| Compound | Symmetry | Method | Volume [Å³/atom] |
|---|---|---|---|
| Cr6CoAl | P4/mmm | SevenNet-l3i5 (machine-learned potential) | 12.2 |